Computed values

Within LDA on r2SCAN+rVV10 geometries, an unsupported (001) nanosheet comprising 6 cationic layers of orthorhombic Pca21-ZrO₂ (polar axis along c, 1×2 supercell (53 Å²) with 2 OH⁻ adsorbed on the positive surface and 2 H⁺ on the negative, 1 Sn substituting for Zr in the negative surface's outermost cation layer) (remark: not checked against measurements) is found to have a solution energy (taking up rutile SnO2 and giving off monoclinic ZrO2) of 0.124 eV per Sn.